Calculated properties

CsTlPbBr₆ [F4̄3m]
functional: r2SCAN meta-GGA
calculated minimum direct band gap: 0.48 eV
calculated E_gap with SO coupling: 0.44 eV

Co3(C2O4)(SeO3)2 [C2/m]
functional: r2SCAN+U
magnetization M: 0.0 μB per atom

CsCl-type AuZn
functional: DFT (PBE)
ρ: 13.47 g/cm3
decomposition energy ΔE_d (compound minus competing phases): 8 meV atom⁻¹
E_coh per atom: 2.29 eV per atom
DOS at the Fermi level: 0.25 per eV per atom

LuOI [P4/nmm]
functional: r2SCAN+D4
calculated band-gap energy: 3.7 eV

Sc₂Co₂Ga [Immm]
functional: r2SCAN meta-GGA
magnetization M: 0.0 μB per atom

LaTa₃WO₁₂ [Pm]
functional: r2SCAN meta-GGA
ρ: 7.35 g/cm3
decomposition energy ΔE_d (compound minus competing phases): 37 meV atom⁻¹
E_coh per atom: 7.16 eV per atom

AgNiAsO₄ [R3̄]
functional: r2SCAN meta-GGA
magnetization M: 0.0 μB per atom

Cs2HgSe [Fm-3m]
functional: DFT (PBE)
calculated minimum direct band gap: 1.87 eV

Cs₅InS₄ [I4̄]
functional: HSE06 hybrid DFT
calculated band-gap energy: 2.7 eV

rhombohedral LaCuO₃, start: r²SCAN
functional: G0W0 from r2SCAN
QP gap E_g from r2SCAN-based G0W0: 1.13 eV
minimum direct quasiparticle gap within a single spin channel (G_0W_0, r²SCAN starting point): 1.65 eV
spin splitting of the conduction band edge (r2SCAN+G0W0): 0.00 eV
VBM spin splitting from G0W0 with an r2SCAN starting point: 0.00 eV

Li₃V₄O₈ [C2/m]
functional: r2SCAN+U
magnetization M: 0.0 μB per atom

La₂CdAl₃ [R3̄m]
functional: DFT (PBEsol)
cell volume per atom: 22 Å³/atom